Q: What does r²SCAN give for an orthorhombic Fe6 Ga6 Y1(010) slab in Immm, orthorhombic?
A: The surface energy is 1.60 J m-2.

Q: What does r²SCAN give for tetragonal In3 O2 Sr7 in I4/mmm, tetragonal?
A: The bulk elastic modulus is 32 GPa.

Q: What does r²SCAN give for triclinic Al3 N5 Sr3 in P-1, triclinic?
A: The formation energy from the elements is -1.29 eV atom⁻¹.

Q: What does an optimally tuned hybrid (PBE-based, with a spin-orbit correction) give for cubic ordered In0.75Al0.25P in P-43m, cubic?
A: The calculated optimally tuned hybrid-functional separation between the lowest direct gap and the fundamental gap is 0.00 eV.

Q: What does r2SCAN+rVV10 give for Al5Sb3Te3 in P2221?
A: The shear modulus μ is 26 GPa and the Young's modulus is 64 GPa.

Task: estimate the band alignment (HSE06, as a correction to r2SCAN+rVV10) result for the (10-10) surface of K3P in P63/mmc.
Answer: height of the HSE06 conduction band edge above the water reduction level at pH 7 2.88 eV, band-edge overpotential for oxygen evolution χ(O₂) at pH 7 (HSE06) -3.11 eV and lower of the HER and OER driving forces at pH 7 for the most stable facet (HSE06) -3.11 eV

Task: estimate the r2SCAN+rVV10 result for a tetragonal dizirconium silicide(111) slab in I4/mcm, tetragonal.
Answer: vacuum work function 3.74 eV

Task: estimate the r²SCAN result for triclinic Ba3 Nb1 O6 in P1, triclinic.
Answer: calculated E_gap 1.14 eV

Task: estimate the r²SCAN result for the (10-11) surface of Zr4AlSnC2 in P-6m2.
Answer: surface energy 1.84 J m-2

Q: What does r²SCAN give for tetragonal Fe1 Mn1 Sn4 in I422, tetragonal?
A: The minimum site-exchange energy of two unlike atoms is 0.02 eV.

Task: estimate the the study of a defect (r2SCAN, against HSE06's band edges) result for a copper interstitial (Cu_i) in tetragonal Ag2 Hg1 Si1 Te4 in I-42m, tetragonal.
Answer: defect formation energy (DFE) with E_F at the center of the band gap, under defect-favoring growth conditions 0.75 eV and interstitial E_f at E_F = E_g/2 (elemental chemical potential) 0.49 eV

Q: What does r²SCAN give for the (100) surface of DySe in Fm-3m?
A: The surface energy is 0.49 J m-2.